DFT results

DFT (PBEsol) predicts that the band of the antisymmetric N-H stretch of NH2 bonded to Si (the lower in wavenumber of 2 such; 2 modes per cell) on amorphous Si3N4 with 4.3 NH2 and 4.3 NH per nm² (1.2 nm² cell) (remark: not checked against measurements; one small patch, and a learned potential made the glass) has an infrared intensity (per cell, field normal to the surface) of 3.9 km/mol.
r2SCAN+rVV10 predicts that the band of the Mo-Cl stretch of Cl bonded to Mo (mixed with the skeletal bend at Mo bonded to three Cl and two O; one mode per cell) at the reacting site after the step O-H* + O-MoCl4* → (O)2MoCl3* + HCl (earlier: MoCl5 binds at O-H and loses Cl as HCl) on a-SiO₂ with 4.1 surface OH sites per nm² (lateral cell size 1.5 nm²) (remark: not checked against measurements; one small patch, and a learned potential made the glass; the product may have lower forms; less sure, as it couples to atoms that were held) has an infrared intensity (per cell, field normal to the surface) of 46 km/mol.
r2SCAN+rVV10 gives the band of the symmetric Si-H stretch of SiH3 bonded to Si (one mode per cell) at the reacting site after the step Si2H6(g) → Si2H5* + H* (at the two atoms of one dimer (bare Si and bare Si)) on Si(001)-2×1 with adsorbed H on all spectator sites (lateral cell size 2.4 nm²) (remark: not checked against measurements; this method's intensities are noisy on Si and Ge, and weak ones by twofold or more; the product may have lower forms) an infrared intensity (per cell, field normal to the surface) of 0.5 km/mol.
r2SCAN+rVV10 predicts that the band of the bend of OH bonded to two Al (the highest in wavenumber of 3 such; 5 modes per cell) at the reacting site before the step O-H* + MoF6 → O-MoF5* + HF on (0001)-oriented α-Al₂O₃ with a hydroxylated surface (15.3 bridging OH sites/nm²) (lateral cell size 1.4 nm²) (remark: not checked against measurements) has an infrared intensity (per cell, field normal to the surface) of 37 km/mol.
DFT (PBEsol) predicts that the band of the torsion of CH3 bonded to N (mixed with the torsion of CH3 bonded to Si; the lower in wavenumber of 2 such; one mode per cell) at the reacting site after the step O-H* + SiMe2(NMe2)2 → O-SiMe2(NMe2)* + HNMe2 on OH-covered monoclinic HfO₂(1̄11) (2.3 terminal OH nm⁻², 2.3 bridging OH nm⁻²) (lateral cell size 1.3 nm²) (remark: not checked against measurements; the product may have lower forms; rough, from few k-points) has an infrared intensity (per cell, summed over both in-plane directions) of 9.6 km/mol.
DFT (PBEsol) gives the band of the less bonded N-H stretch of hydrogen-bonded NH2 bonded to Al (3 modes per cell) on NH₂/NH₃-terminated AlN(0001) (3:1 ratio, all surface Al atoms capped) (lateral cell size 1.0 nm²) (remark: not checked against measurements; the slab has an unscreened polarization field; rough, from few k-points) an infrared intensity (per cell, summed over both in-plane directions) of 190 km/mol.
DFT (PBEsol) gives the band of the bend of SiH bonded to Ge and two Si (mixed with the bend of SiH bonded to two Ge and Si; 2 modes per cell) on Si₀.₅Ge₀.₅(100)-(2×1) at 1 ML H coverage (one H on each dimer atom) (lateral cell size 1.2 nm²) (remark: not checked against measurements; one random arrangement of the alloy) an infrared intensity (per cell, field normal to the surface) of 0.0 km/mol.
DFT (PBEsol) predicts that the band of the antisymmetric C-H stretch of CH3 bonded to Si (6 modes per cell) at the reacting site after the step Si-H* + SiMe3(NMe2) → Si-SiMe3* + HNMe2 on H-terminated 4H-SiC(0001) (one H per surface Si atom) (lateral cell size 1.0 nm²) (remark: not checked against measurements; the product may have lower forms; rough, from few k-points) has an infrared intensity (per cell, summed over both in-plane directions) of 46 km/mol.